First-principles data

Calculations on Fm-3m MgO(100) on F-43m ScPtSb(110), fit 3 with r2SCAN+rVV10 yield an interfacial work of separation of 0.683 J/m^2, a minimum distance across the interface d_min of 2.13 Å and an interface dipole Δ of -1.52 eV. With r2SCAN+rVV10, we obtain for the cubic BaO(100)/cubic GeTe(100) interface an interfacial work of separation of 0.770 J/m^2, a minimum distance across the interface d_min of 1.79 Å and an interface dipole Δ of -2.51 eV. Calculations on the cubic La2O3(110)/cubic SrSe(100) interface with r2SCAN+rVV10 yield an interfacial work of separation of 0.620 J/m^2, a minimum distance across the interface d_min of 2.41 Å and an interface dipole Δ of -1.19 eV. With r2SCAN+rVV10, we obtain for Pm-3m Ti3AlN(110) on R32 Ga7Te10(01-12) (remark: this method failed a lab check: work of separation) an interfacial work of separation of 3.02 J/m^2. Calculations on Pnma GdScO3(110) on P63/mmc WSe2(0001) with r2SCAN+rVV10 yield an interfacial work of separation of 0.396 J/m^2, a minimum distance across the interface d_min of 3.09 Å and an interface dipole Δ of -0.206 eV. With r2SCAN+rVV10, we obtain for the tetragonal Nd2O2Te(103)/cubic AlP(110) interface an interfacial work of separation of 0.778 J/m^2, a minimum distance across the interface d_min of 1.80 Å and an interface dipole Δ of -1.17 eV. With r2SCAN+rVV10, we obtain for the hexagonal Mo2GaC(0001)/cubic MnS(100) interface (remark: this method failed a lab check: work of separation) an interfacial work of separation of 2.41 J/m^2. Calculations on Fm-3m TiN(100) on P-3m1 SrZn2As2(0001) with r2SCAN+rVV10 (remark: this method failed a lab check: work of separation) yield an interfacial work of separation of 0.885 J/m^2. Calculations on Au(111) bonded to Ti-terminated PbTiO3(100) (tetragonal perovskite structure) with r2SCAN+rVV10 (remark: this method failed a lab check: a work of adhesion's change between two substrates) yield an interfacial work of separation of 0.810 J/m^2, an interfacial work of adhesion (bounded above by 2γ of the metal) of 0.809 J/m^2 and an angle of contact of 110 deg. With r2SCAN+rVV10, we obtain for the face-centered cubic Pt(100)/orthorhombic SrCaSn(100) interface, lattice match 3 (remark: this method failed a lab check: work of separation) an interfacial work of separation of 2.81 J/m^2. With r2SCAN+rVV10, we obtain for P2/c ScNbO4(010) on R-3c AlF3(01-12) an interfacial work of separation of 1.12 J/m^2, a minimum distance across the interface d_min of 1.89 Å and an interface dipole Δ of -2.63 eV. With r2SCAN+rVV10, we obtain for Pm-3m YMg(110) on Im-3m W(110) an interfacial work of separation of 3.18 J/m^2, a minimum distance across the interface d_min of 2.78 Å and a work function of YMg minus that of W of -1.31 eV.